Simulation summary

Pb4SeTe3 in R-3m, +3% uniaxial strain along [11-20]; rev-vdW-DF2; energy relative to the unstrained cell 4.306 meV/atom; uniaxial stress, positive in tension 1.345 GPa
CsKBr2 in R-3m, P = 2 GPa; PET-OMAD-S (machine-learned potential); bulk modulus 23 GPa
calcium bromide, sheet, at the lattice parameters of PbBr2; PBE0@PBE; calculated smallest direct gap 7.022 eV
Cu2BiSb in P-6m2, -3% biaxial strain in the (0001) plane, other dimensions held; BLYP; density of states within about 0.2 eV of the Fermi level 0.434 states/eV per atom; mean Fermi velocity 7.791 10⁵ m/s; energy relative to the unstrained cell 19.00 meV/atom; mean in-plane stress, positive in tension -4.844 GPa
MgB2Br8 in P-3m1; DFT (LDA); calculated band gap 2.0 eV
Al4PAs3 in Pmm2, +1.5% biaxial strain parallel to (001); RPBE (remark: doubtful); mean electron mass 0.33 electron masses
Mg3Zn2O5 in C2/m, -3% uniaxial strain along [001]; DFT-PBEsol; mean electron mass 0.29 electron masses
CoAl3 in Pm-3m, uniaxial strain ∥ [111]: +1.2%; DFT (LDA); density of states within about 0.2 eV of the Fermi level 0.383 states/eV per atom; mean Fermi velocity 5.482 10⁵ m/s; energy relative to the unstrained cell 1.093 meV/atom; uniaxial stress, positive in tension 2.155 GPa
Zn2SeTe in P-4m2, +0.5% biaxial strain parallel to (100); PET-MAD-S 1.6 (machine-learned potential); volume 26 Å³ per atom
Au9Ag2CuIn3 in P3m1; DFT-PBE; energy of formation 0.0 eV per atom
Li3Au in Fm-3m; DFT (LDA); density 6.370 g/cm³; mean distance to the nearest neighbour 2.642 Å; lattice constant a 6.101 Å; mean distance from the Au site to its 8 nearest neighbours 2.642 Å [experiment: a = 6.302 Å (Fe3Al type (D0_3))]
Ta3Re7 in P3m1, at 2 GPa; DFT (LDA); density of states within about 0.2 eV of the Fermi level 0.926 states/eV per atom
InZn3 in Pmm2; MACE-MPA-0 (machine-learned potential); energy of formation 0.1 eV per atom
HgZnSeTe in R3m, +2.4% biaxial strain in the (0001) plane; DFT-PBE; strain normal to the (0001) plane -1.568 %
Cr3MnGaIn in P4mm; DFT-PBEsol; energy of formation 0.1 eV per atom
zinc-blende GaSb in F-43m, -1.6% uniaxial strain along [001]; DFT (LDA); lowest optical phonon at the zone centre (negative if imaginary) 228.4 cm⁻¹
manganese fluorosilicate in P4/mmm; DFT (LDA); volume 14 Å³ per atom
Cd3SeTe2 in I-4m2, +0.8% biaxial strain in the (001) plane; bond-order (force field); energy relative to the unstrained cell 0.686 meV/atom; mean in-plane stress, positive in tension 0.430 GPa
zinc oxide, under uniaxial strain of +1% in the [0001] direction, other dimensions fixed; DFT-PBE; lowest optical phonon at the zone centre (negative if imaginary) 92.18 cm⁻¹
sodium carbonate in C2/m, -1.5% biaxial strain parallel to (001); DFT-r2SCAN (remark: doubtful); strain normal to the (001) plane 1.500 %
SnSc2Se2Te2, sheet; DFT (LDA) (remark: doubtful); ionization potential 5.3 eV
Zn2AsBr in P3m1; PBE+D3(BJ); volume 25 Å³ per atom
Ga3P2As in Imm2, at the lattice parameters of In3P2As; DFT-PBEsol (remark: doubtful); shear modulus (Hill average) 33.06 GPa; Young's modulus (Hill average) 65.35 GPa; Poisson's ratio (Hill average) -0.012; longitudinal speed of sound in a polycrystal 4.235 km/s; transverse speed of sound in a polycrystal 3.012 km/s; elastic Debye temperature 326.7 K
LaYC2I2 in Cm, +1.2% biaxial strain parallel to (001); vdW-DF-cx; density of states within about 0.2 eV of the Fermi level 0.296 states/eV per atom; energy relative to the unstrained cell 1.913 meV/atom; mean in-plane stress, positive in tension 0.978 GPa